## Ce2OS2 (No. 62)
DFT (r2SCAN) results
atomic volume: 23 Å3/atom

## GdBiCu2O2S2 (No. 99)
DFT (r2SCAN) results
atomic volume: 16 Å3/atom

## MgNiCuGa (No. 216)
DFT (r2SCAN) results
atomic volume: 13 Å3/atom

## Pd3AuSn6 (R-3m)
DFT (r2SCAN) results
atomic volume: 22 Å3/atom